Computed values

Q: What does r2SCAN+SOC give for ScSbS₂ (C2/c, No. 15) (remark: doubtful: it includes the strain energy of another functional's geometry)?
A: The energy of formation is -1.4 eV/atom.

Task: estimate the DFT-PBEsol result for the rubidium lithium cobalt selenide RbLiCoSe₂ (I4̄m2, No. 119) (remark: not the ground state).
Answer: theoretical band gap 0.0 eV

Task: estimate the DFT (r2SCAN) result for ordered Cd₀.₈Hg₀.₂Te₀.₄Se₀.₆ (Cm, No. 8) (+3% biaxial strain parallel to (100)).
Answer: longest distance from Hg to its first shell of neighbours 2.749 Å and strain normal to the (100) plane -2.698 %

Q: What does r2SCAN-L give for Ti6RuTeSe (P-6) (on the lattice of Zr6RuTeSe)?
A: The density of states within about 0.2 eV of the Fermi level is 1.242 states/eV per atom.

Q: What does DFT (LDA) give for Ir4HgGa3 (P4/mmm)?
A: The density of states within about 0.2 eV of the Fermi level is 0.420 states/eV per atom.

Q: What does mBEEF give for the Y-Co-Ni-Sn compound Y₂CoNi₄Sn₃ (P4̄m2, No. 115)?
A: The density of states within about 0.2 eV of the Fermi level is 0.608 states/eV per atom, the spin polarisation near the Fermi level is -10.80 % and the largest spin moment on one atom is 1.918 μB.

Q: What does DFT-PBEsol give for the Pt-Co-Ni compound PtCoNi (P3m1, No. 156)?
A: The volume is 12 Å³/atom.

Experimentally, MgSe (zinc blende, F-43m) has a band gap of 4.05 eV (300 K).
Q: What does MN15 give for B4 MgSe?
A: The theoretical band gap is 4.7 eV.

Q: What does LAK give for ordered Mo₀.₂₅W₀.₇₅Te₂ (Imm2, No. 44) (+1% biaxial strain parallel to (010))?
A: The theoretical smallest direct gap is 0.968 eV.

Q: What does DFT (r2SCAN) give for the Cr-Ir compound Cr₅Ir (P4/mmm, No. 123) (+1.5% biaxial strain parallel to (001)) (remark: doubtful)?
A: The theoretical band gap is 0.0 eV.

Q: What does DFT-PBEsol give for ordered Hg₀.₂Zn₀.₈Se₀.₂Te₀.₈ (Cm, No. 8)?
A: The volume is 28 Å³/atom.

Task: estimate the mBJ result for Pb3HgSe2Te2 (Amm2).
Answer: median energy of the optical transitions 2.847 eV

When PtMn (P4/mmm) is measured, the ordered moment is 4.3 μB (for Mn, atomically ordered).
Task: estimate the hybrid DFT (HSE06) result for PtMn (P4/mmm).
Answer: largest spin moment on one atom 4.259 μB

Q: What does DFT-PBEsol give for HgIn₄As₄Te (R3m, No. 160)?
A: The volume is 29 Å³/atom.

Q: What does hybrid DFT (HSE06) give for GeI2 (P63mc) (on the lattice of GeAt2) (remark: doubtful)?
A: The hole mass (harmonic mean over directions) is 1.546 m_e.

Task: estimate the vdW-DF-cx+U result for Gd3AlO (P-4m2).
Answer: density of states within about 0.4 eV of the Fermi level 0.514 states/eV per atom and largest spin moment on one atom 6.978 μB